We ran GAM on BiSr4Te2Br [I4/mmm, tetragonal] (remark: doubtful) and found that its low-frequency dielectric constant is 16.2.

When Ca2Ta2O7 [Fd-3m] is calculated with DFT-PBEsol (remark: doubtful: two programs disagree under PBEsol), the low-frequency dielectric constant is 62.7. When Ca2Ta2O7 (monoclinic weberite polytype) is measured, the static permittivity is 22.6 (ceramic, microwave frequency, corrected for porosity).

When TaZrLaO6 [P-31c, trigonal] (at the lattice parameters of LaTiTaO6) is calculated with r²SCAN+D3(BJ)-ATM, the low-frequency dielectric constant is 21.4.

We ran DFT-r2SCAN on LiNaCs2Se2 [P-4m2, tetragonal] and found that its low-frequency dielectric constant is 10.2.

When CdSrBaAs2 [Cmc2_1, orthorhombic] is calculated with r²SCAN+D3(BJ)-ATM (remark: doubtful), the low-frequency dielectric constant is 16.4.

We ran DFT-PBEsol on TlLuSSe [P-6m2, hexagonal] and found that its low-frequency dielectric constant is 23.4.

When LaLuCu2O2S2 [P4mm] is calculated with DFT-r2SCAN, the low-frequency dielectric constant is 22.8.

We ran DFT-PBEsol on AlGa2P3 [Cmc2_1, orthorhombic] and found that its low-frequency dielectric constant is 11.8.

When Ca4SeTe3 [Cmmm] (+3% uniaxial strain along [010]) is calculated with DFT-r2SCAN, the low-frequency dielectric constant is 13.1.

We ran DFT-r2SCAN on Zn3HgMgS5 [R3m, rhombohedral] (at the lattice parameters of CdHgZn3S5) and found that its low-frequency dielectric constant is 10.3.

We ran DFT-PBEsol on RaAg2SiS4 [I-42m, tetragonal] and found that its low-frequency dielectric constant is 10.6.

When CuSrTeF [P4/nmm, tetragonal] (+2.4% strain along the [100] axis, no transverse cell relaxation) is calculated with DFT-r2SCAN, the low-frequency dielectric constant is 13.4.

When AlYF6 [Fm-3m, cubic] (-1.5% isotropic strain within the (001) plane) is calculated with DFT-PBEsol, the low-frequency dielectric constant is 5.4.

We ran DFT-r2SCAN on Cs2Na2SeTe [P4mm] and found that its low-frequency dielectric constant is 8.3.

When HfLu2O5 [C2/c, monoclinic] is calculated with DFT-r2SCAN, the low-frequency dielectric constant is 17.0.

When GaAl4P2As3 [I-4m2] (-0.75% uniaxial strain along [110]) is calculated with DFT-PBEsol, the low-frequency dielectric constant is 11.6.